At the DFT-r2SCAN level, neutral Pt on the Ir site (Pt_Ir) (next to 8 Al and 2 Cu) in Ir2PtCuAl8 (space group No. 89) (24-atom cell, from the pure elements) shows a formation energy of 0.00 eV.
According to SCAN+rVV10, SrCaCo4GaB3 (space group No. 5) (remark: doubtful: it includes the strain energy of another functional's geometry) has an energy of mixing from SrCaCo4Ga4 and SrCaCo4B4 in the F222 structure of 60.48 meV/atom.